DFT results

- N_O in a-InGaZnO4, original O-site coordination: 1 Zn + 2 In at 1.96, 2.03 and 2.08 Å, respectively: hybrid DFT (HSE06) (remark: a learned potential made the glass; not checked against measurements, and a related check on crystals missed; a single hole may be bound too weakly; one site in one model) effective correlation energy U 1.28 eV